compound, symmetry, case, theory, remark, metastable transition level above valence band (-3/-4) [eV]
HfO2, Pca21, Mg–Mg defect pair (Mg_Hf–Mg_Hf), DFT-r2SCAN, Mg_Hf–Mg_Hf(-4) may not be converged, 1.09